Calculated properties

We ran r2SCAN on a neutral Ge vacancy in GeSi3 (R-3m) (32-atom cell) and found that its mean outward shift of the defect site's first shell of neighbours is 0.056 Å and its largest shift of a host atom is 0.107 Å.

We ran PBEsol on a neutral Zn-on-Mg antisite (site 2 of 2) in MgZnO2 (P3m1) (32-atom cell) and found that its mean outward shift of the defect site's first shell of neighbours is 0.014 Å and its largest shift of a host atom is 0.040 Å.